{"formula": "MgAu2Al", "sg": "Fm-3m", "xc": "PET-OMAD-S (machine-learned potential)", "bulk modulus [GPa]": 104}
{"formula": "La2TaPt4Si3", "sg": "P-4m2", "xc": "r²SCAN", "density of states within about 0.2 eV of the Fermi level [states/eV per atom]": 0.570, "shear modulus (Hill average) [GPa]": 54.05, "Young's modulus (Hill average) [GPa]": 145.4, "elastic constant C11 [GPa]": 241.3, "elastic constant C12 [GPa]": 87.54, "elastic constant C13 [GPa]": 135.9}